Simulation summary

Crystal	Symmetry	Case	Functional	Seebeck coefficient with 10¹⁹ electrons per cm³ at 600 K from the bands alone [μV/K]	Conductivity mass with 10¹⁹ electrons per cm³ at 600 K [mₑ]	Complexity factor with 10¹⁹ electrons per cm³ at 600 K	Peak power factor with electrons at 600 K for 10 fs [μW/(cm K²)]	Peak power factor with electrons at 600 K for 10 fs along the best axis [μW/(cm K²)]	Ratio of the best axis's peak power factor with electrons at 600 K to the worst axis's at that doping
wurtzite-derived Zn₂PN₃	-	temperature: 600, bands: hse06, doping: 19	Boltzmann transport at a constant relaxation time (r²SCAN's bands fitted to HSE06's, with spin-orbit coupling)	-252	0.36	0.9	6.6	7.1	1.2
Ag1 Ga1 Mg1 Te3	#8	temperature: 600, bands: hse06, doping: 19	Boltzmann transport at a constant relaxation time (r²SCAN's bands fitted to HSE06's, with spin-orbit coupling)	-305	0.26	2.9	22.5	66.0	63.4
B1 Na3 P2	#14	temperature: 600, bands: hse06, doping: 19	Boltzmann transport at a constant relaxation time (r²SCAN's bands fitted to HSE06's, with spin-orbit coupling)	-447	1.31	1.4	16.2	20.9	1.6
Ca1 Ir2 P2	#154	temperature: 600, bands: hse06, doping: 19	Boltzmann transport at a constant relaxation time (r²SCAN's bands fitted to HSE06's, with spin-orbit coupling)	-484	1.11	3.0	35.7	49.0	1.7
BaZnS2	Pnma	temperature: 600, bands: hse06, doping: 19	Boltzmann transport at a constant relaxation time (r²SCAN's bands fitted to HSE06's, with spin-orbit coupling)	-293	0.46	1.1	8.9	14.9	4.5
P4 Sr3	#43	temperature: 600, bands: hse06, doping: 19	Boltzmann transport at a constant relaxation time (r²SCAN's bands fitted to HSE06's, with spin-orbit coupling)	-449	0.80	2.9	29.8	44.5	4.4
kesterite Ag₂ZnGeS₄	#82	temperature: 600, bands: hse06, doping: 19	Boltzmann transport at a constant relaxation time (r²SCAN's bands fitted to HSE06's, with spin-orbit coupling)	-193	0.23	0.8	4.9	4.9	1.0